DFT results

Crystal	Symmetry	System	Method	Remark	Lowest optical phonon at the zone centre (negative if imaginary) [cm⁻¹]
tetragonal Au5Zn4Ge	P4/mmm	-	PBEsol	-	30.43
orthorhombic Fe2SbO	Imma	-	CHGNet 0.3.0 (machine-learned potential)	-	-144.7
orthorhombic C2Cl4N3P	Cmcm	under 6 GPa	r2SCAN+D3(BJ)	-	43.67
orthorhombic Mg2Zn2SSe2Te	Amm2	-	MACE-MPA-0 (machine-learned potential)	-	43.47
tetragonal BaAuSeF	P4/nmm	-	LDA	-	19.71
hexagonal ordered In0.25Al0.75Se	P63mc	-	MACE-MPA-0+D3(BJ) (machine-learned potential)	-	14.47
2H-LiTaS2	-	-	PBEsol	-	47.55
hexagonal ZrIrAl	P-62m	-	PET-MAD-S 1.6 (machine-learned potential)	-	117.0
tetragonal Zr2Ta3NbN2	P4mm	-	PET-OMat-S (machine-learned potential)	-	67.53
orthorhombic Au2Ag3NiIn2	Amm2	-	MACE-MPA-0 (machine-learned potential)	-	36.14
triclinic C6H16Al2Cl4N2	P-1	-	rVV10	-	47.22
C5H5BrNO4Re	P-1	at 3 GPa	HSE06+D3(BJ)	-	30.08
monoclinic Sr2Ca3Ni2	C2/m	-	PET-OMat-S (machine-learned potential)	-	67.91
tetragonal UPTe	P4/nmm	-	PBEsol	-	35.97
tetragonal La2ScInN	P4/mmm	-	PBEsol	-	71.68
orthorhombic Mg3MoN3	Cmcm	-	PET-OMAD-S (machine-learned potential)	-	140.7
AlB2-type chromium diboride	P6/mmm	+3% (0001) biaxial strain	PBEsol	-	405.9
trigonal Pb3In2Zn2P4	P-3m1	-	PET-OMat-S (machine-learned potential)	-	16.60
Ru2CoCu5	P3m1	-	PET-OMat-S (machine-learned potential)	-	40.94
AlAg2Cu5	C2/m	-	PET-OMat-S (machine-learned potential)	-	69.77
monoclinic FeZn6Ga6	C2/m	-	MACE-MPA-0 (machine-learned potential)	doubtful: it relaxed to a cell whose proportions differ from the given one's by over 8%	28.04
UNiSb	P63/mmc	-	PBEsol	doubtful: this method may have relaxed the cell to another structure than the given one	63.09
cubic SrB6 (strontium hexaboride)	Pm-3m	uniaxial [110] strain of -2.25%	PBEsol	-	145.8
rhombohedral PtPdSi2	R3m	-	PET-OMat-S (machine-learned potential)	-	62.98